Within r²SCAN-D4/SMD//B3LYP-D4, the reaction in which H2O2 oxidizes the Si-Si bond of the silicon model cluster Si(SiH3)2(OH)-SiH3 in water (6 further explicit waters, etchant at 1 mol/L, multistep oxidation) (remark: this method missed its lab check; the change with temperature is unreliable) is found to have a lg(k/s⁻¹) per bond from Eyring theory at 80 °C and c(etchant) = 1 mol/L of 1.1. Within ωB97M-V/C-PCM//B3LYP-D4, aqueous-phase W–O bond scission by HF + H3O⁺ in the WO3 model cluster WO2(OH)-OWO2OH (3 further explicit waters, etchant at 1 mol/L, its parts already together, a path on which the metal first binds the new group) (remark: this method missed its lab check; the change with temperature is unreliable; the metal has fewer neighbors than in many solids, so may react far more easily than its film; the metal may hold too few waters; ωB97M-V's barriers on metals are below measured ones; forms with a further bridge, which can be much lower, were left out) is found to have a log10(k_Eyring/s⁻¹) per bond at 80 °C with 1 mol/L pre-associated etchant of 4.7.